ZrTiAs2 (zirconium titanium arsenide) (P-6m2) | r2SCAN+rVV10 | formation energy from the elements: -1.20 eV per atom